Calculations on Zr3Cu4Al2 [#12] with MACE-MPA-0 (machine-learned potential) yield a bulk modulus of 105 GPa.

Calculations on the point defect La_Ba in BaPt4Si4 [#87] (substituted fraction x = 1/4) with DFT-PBEsol yield a density of states within about 0.4 eV of the Fermi level of 0.320 states/eV per atom.

With DFT-PBEsol, we obtain for CdZn4O5(1 0 0) surface [#82] (slab thickness = 14.7 Å) an ionization potential of 5.9 eV.

Calculations on Ti2Rh8Zn3InGa2 [#139] with SG4 (remark: doubtful: it includes the strain energy of another functional's geometry) yield a formation energy of -0.7 eV per atom.